DFT results

With HSE06 hybrid DFT, we obtain for the Sr-Al compound Sr5Al (space group R32) (constrained to the Sr5Mg lattice) (remark: doubtful: the average over energy may be far from the value at the Fermi level itself, and can even change the other way) an average DOS within approximately ±0.2 eV of the Fermi level of 1.024 states/eV per atom.
Calculations on Ag2ZnSiTe4 (space group I-42m) with r2SCAN+D4+SOC yield an average electron effective mass of 0.07 m0.
Calculations on the La-Zn-Al compound LaZn3Al (space group I4mm) with DFT-LDA yield an average DOS within approximately ±0.2 eV of the Fermi level of 0.454 states/eV per atom.
With HSE06+D3, we obtain for GeIBr2 (space group C2/m) (at 8 GPa) a lowest zone-center optical phonon frequency (negative if imaginary) of 41.40 cm^-1.